Calculated properties

trigonal ordered Cd0.5Zn0.5S0.5Se0.5 in P3m1
functional: PBEsol
formation energy per atom: -0.65 eV atom⁻¹

orthorhombic ordered Mg0.5Zn0.5S0.75Te0.25 in Pmm2
functional: PET-MAD-S 1.6+D3(BJ) (machine-learned potential)
bulk modulus B0: 61 GPa

VS2, sheet, two layers, turned 180°, S over S
functional: r²SCAN
electronic DOS in a window of about ±0.2 eV centered on the Fermi energy: 0.677 states/eV per atom

tetragonal Fe2PdNi in P4/mmm
functional: LDA
remark: doubtful: it includes the strain energy of another functional's geometry
formation energy per atom: 0.02 eV atom⁻¹